{"formula": "TiN(111) bearing a full monolayer of O on the next N sites, one third of them capped with H, vs. amorphous SiO2 at 4.1 OH/nm²", "case": "initial uptake of bis(cyclopentadienyl)dihydridomolybdenum with no inhibitor, precursor at 10 Pa", "xc": "transition-state theory on r²SCAN+rVV10 (no better than guessing on published processes)", "remark": "this method missed its lab check on sticking probabilities; first steps on ideal surfaces, not a film's selectivity; one patch of a glass that a learned potential made; the limits are for a further step that takes 1 s or no time; the slab has a lower form; this approach missed its lab check on selectivity; uptake on SiO2 may be too high; uptake on oxidised TiN is rough", "lower bound of log10 of the oxidized-TiN-to-SiO2 uptake-rate ratio at 150 °C": -9.4, "lower bound of log10 of the oxidized-TiN-to-SiO2 uptake-rate ratio at 250 °C": -3.6, "upper limit of log10 of the uptake rate on oxidized TiN over that on SiO2 at 150 °C": -1.9, "upper limit of log10 of the uptake rate on oxidized TiN over that on SiO2 at 250 °C": -1.5}